hybrid DFT (HSE06) gives Rh on Si's site in diamond cubic Si [Fd-3m] (charge 0, spin 1/2, about C3v symmetry, nucleus: Si with 1 Rh at 2.30 Å and 3 Si at 2.35 to 2.39 Å, 3.9 Å from the atom with the most spin, mean of 3 alike) (remark: sensitive to the k-mesh; the isotropic part lacks core polarization) an isotropic HFCC of ²⁹Si of -4.10 MHz and an A_dip(²⁹Si) (A∥ = A_iso + 2A_dip) of -2.62 MHz.